DFT results

Compound, Space group, Functional, Remark, ω_max(Γ) [cm^-1]
Ni2RhAl3, P3m1, MACE-MPA-0 (machine-learned potential), without LO-TO splitting, 347